amorphous SiO2 with 4.1 OH per nm², band of the bend of OH bonded to Si (one mode per cell) at the reacting site after the step O-H* + O-SiMe2(NMe2)* → (O)2SiMe2* + HNMe2 (earlier: SiMe2(NMe2)2 binds at O-H and loses NMe2 as HNMe2), 1.5 nm² cell by rev-vdW-DF2 (remark: such values missed their lab check in r2SCAN+rVV10; one small patch, and a learned potential made the glass; the product may have lower forms) -> harmonic frequency 830 cm-1
diamond cubic Si (space group Fd-3m), Sn on Si's site next to interstitial C, charge -1, Cs symmetry, local vibrational mode: the highest of 4 found about its light atoms by RPBE at r2SCAN's lattice (remark: the defect has a further local mode, which wasn't calculated) -> harmonic frequency calculated in the 64-atom host supercell with one k-point 1042 cm-1